OH-terminated α-cristobalite SiO2(101) bearing 4.9 single Si–OH groups per square nanometer, C atom (in CH3AlCl; bonded to 3 H and Al) of the adsorbed product of the step O-H* + AlMe2Cl → O-AlMeCl* + CH4, surface coverage 0.61 nm⁻² | r2SCAN on r2SCAN+rVV10 geometries (remark: the product may have lower forms) | net Bader charge of the carbon atom in the ground state -0.73 e | Bader charge of C with the core hole (hole charge included) -1.36 e | change in adsorbate Bader electron population from the ground state to the core-hole state (overestimates electron transfer) 0.09
Ru(0001), with a quarter layer of O in hcp hollows (2×2), C atom (bonded to 2 H, N and C; C-N 1.46 Å, C-C 1.51 Å; one of 2 alike) of intact adsorbed NEt3, coverage 0.99 per nm² | r2SCAN on r2SCAN+rVV10 geometries | net Bader charge of the carbon atom in the ground state 0.32 e | Bader charge of C with the core hole (hole charge included) -0.73 e | change in adsorbate Bader electron population from the ground state to the core-hole state (overestimates electron transfer) 0.40